Formula & Case & Functional & Remark & Electron-impact ionization rate coefficient (Maxwellian electrons, kT = 2 eV) [m³/s] & Electron-impact ionization rate coefficient (Maxwellian electrons, kT = 3 eV) [m³/s] & Electron-impact ionization rate coefficient (Maxwellian electrons, kT = 5 eV) [m³/s] & Electron-impact ionization rate coefficient (Maxwellian electrons, kT = 10 eV) [m³/s] \\
\hline
gaseous AlH3(CO) & name: carbonyltrihydridoaluminium & binary-encounter-Bethe (BEB) theory on Hartree-Fock orbitals with an ωB97M-V threshold & not checked against measurements & 2.1e-16 & 1.8e-15 & 1.1e-14 & 5.4e-14 \\
gaseous PH(NMe2) & name: (dimethylamido)hydridophosphorus & binary-encounter-Bethe (BEB) theory on Hartree-Fock orbitals with an ωB97M-V threshold & not checked against measurements & 7.6e-16 & 4e-15 & 2e-14 & 8.8e-14 \\
gaseous CuCl(NCMe) & name: (acetonitrile)chlorocopper & binary-encounter-Bethe (BEB) theory on Hartree-Fock orbitals with an ωB97M-V threshold & not checked against measurements; its ionization threshold is unsure; Hartree-Fock's electronic state may differ from DFT's & 5.3e-16 & 3.3e-15 & 1.8e-14 & 8.2e-14 \\
gaseous Ge(NHMe)(NEtMe) & name: (ethylmethylamido)(methylamido)germanium & binary-encounter-Bethe (BEB) theory on Hartree-Fock orbitals with an ωB97M-V threshold & not checked against measurements & 1.1e-15 & 6.4e-15 & 3.3e-14 & 1.5e-13 \\
gaseous FeF & name: iron monofluoride & binary-encounter-Bethe (BEB) theory on Hartree-Fock orbitals with an ωB97M-V threshold & not checked against measurements; Hartree-Fock's electronic state may differ from DFT's; a ground state's spin is unsure & 2.9e-16 & 1.6e-15 & 7.6e-15 & 3.2e-14 \\
gaseous ReH4 & name: rhenium tetrahydride & binary-encounter-Bethe (BEB) theory on Hartree-Fock orbitals with an ωB97M-V threshold & not checked against measurements; Hartree-Fock's electronic state may differ from DFT's & 2.6e-16 & 1.9e-15 & 1.2e-14 & 5.8e-14 \\
gaseous Fe(CO)4 & name: tetracarbonyliron & binary-encounter-Bethe (BEB) theory on Hartree-Fock orbitals with an ωB97M-V threshold & not checked against measurements; Hartree-Fock's electronic state may differ from DFT's; a ground state's spin is unsure & 3.6e-16 & 2.1e-15 & 1.2e-14 & 6.5e-14 \\
gaseous ScCl2(OEt) & name: dichloro(ethoxo)scandium & binary-encounter-Bethe (BEB) theory on Hartree-Fock orbitals with an ωB97M-V threshold & not checked against measurements; Hartree-Fock's electronic state may differ from DFT's & 2.4e-16 & 2.5e-15 & 1.9e-14 & 1e-13 \\
gaseous GeF(NH2)3 & name: triaminofluorogermane & binary-encounter-Bethe (BEB) theory on Hartree-Fock orbitals with an ωB97M-V threshold & not checked against measurements & 2.5e-16 & 2e-15 & 1.3e-14 & 7.1e-14 \\
gaseous SeCl4 & name: selenium tetrachloride & binary-encounter-Bethe (BEB) theory on Hartree-Fock orbitals with an ωB97M-V threshold & not checked against measurements & 2.6e-16 & 2.6e-15 & 1.9e-14 & 1.1e-13 \\
gaseous ReO2H & name: hydridodioxorhenium & binary-encounter-Bethe (BEB) theory on Hartree-Fock orbitals with an ωB97M-V threshold & not checked against measurements; its ionization threshold is unsure; Hartree-Fock's electronic state may differ from DFT's; a ground state's spin is unsure & 6.7e-17 & 7.3e-16 & 6.1e-15 & 3.9e-14 \\
gaseous TiCp(NH2)3 & name: triamido(cyclopentadienyl)titanium & binary-encounter-Bethe (BEB) theory on Hartree-Fock orbitals with an ωB97M-V threshold & not checked against measurements; Hartree-Fock's electronic state may differ from DFT's & 8.1e-16 & 5.5e-15 & 3.2e-14 & 1.6e-13 \\
gaseous Y(OH)2 & name: dihydroxoyttrium & binary-encounter-Bethe (BEB) theory on Hartree-Fock orbitals with an ωB97M-V threshold & not checked against measurements; Hartree-Fock's electronic state may differ from DFT's & 2.5e-15 & 8.6e-15 & 2.8e-14 & 8.6e-14 \\
gaseous NH3 & name: ammonia & binary-encounter-Bethe (BEB) theory on Hartree-Fock orbitals with an ωB97M-V threshold & not checked against measurements & 5.7e-17 & 5e-16 & 3.5e-15 & 1.9e-14 \\
gaseous WF5(OiPr) & name: pentafluoro(isopropoxo)tungsten & binary-encounter-Bethe (BEB) theory on Hartree-Fock orbitals with an ωB97M-V threshold & not checked against measurements; Hartree-Fock's electronic state may differ from DFT's & 7.3e-17 & 9.3e-16 & 9.3e-15 & 7e-14 \\
gaseous IF6 & name: iodine hexafluoride & binary-encounter-Bethe (BEB) theory on Hartree-Fock orbitals with an ωB97M-V threshold & not checked against measurements; its ionization threshold is unsure & 1.7e-17 & 2.3e-16 & 2.8e-15 & 2.7e-14 \\